Computed values

We ran DFT-r2SCAN on CsRbNa2Se2 (P4mm) and found that its computed E_gap is 2.58 eV. We ran DFT-PBEsol on In3AlAs4 (P3m1, trigonal) ((0001) plane strained biaxially by +1.5%, remaining dimensions unchanged) and found that its strain energy is 5.030 meV/atom and its half-trace of the in-plane stress tensor (compression negative) is 1.943 GPa. We ran DFT-r2SCAN on PtIn2 (Fm-3m, cubic) (ε_biax = +2.4% in the (111) plane) (remark: doubtful) and found that its strain energy is 10.36 meV/atom. When In5Ga3As8 (R3m, rhombohedral) is calculated with DFT-PBEsol, the V/N is 26.1 A^3/atom.